First-principles data

Calculations on U2KCs2Si4O14 (space group P2/m) with r2SCAN+U shifted to the HSE06 gap yield an optical absorption edge at 1 μm⁻¹ (direct transitions only) of 3.14 eV, a computed E_onset − Eg of 0.38 eV, an optical absorption edge at 10 μm⁻¹ (direct transitions only) of 5.80 eV, a direct contribution to the absorption coefficient at 589 nm of 0.00 per μm and a photovoltaic efficiency limit of a 0.5 μm film from direct optical transitions of 1.4 %.